Calculated properties

Within r²SCAN, Li2MgIn (Fm-3m) is found to have a volume of 18.6 A^3/atom. Within r²SCAN, LaPdAgSi2 (I-4m2) is found to have a volume of 19.0 A^3/atom. K2CoO3 (Cmcm) was studied in r²SCAN+U, where its volume equals 14.9 A^3/atom. Within r²SCAN+U+rVV10, Mo2Br8Cl (C2/m) is found to have a volume of 33.7 A^3/atom. C13H15NO3 (P-1) was studied in r²SCAN+rVV10, where its volume equals 8.6 A^3/atom. Within r²SCAN, Ir3YSi7 (R-3c) is found to have a volume of 15.2 A^3/atom. NbBr2Cl2 (Immm) was studied in r²SCAN+rVV10, where its volume equals 26.6 A^3/atom. Within r²SCAN, benjaminite Bi7Ag3S12 is found to have a volume of 24.6 A^3/atom.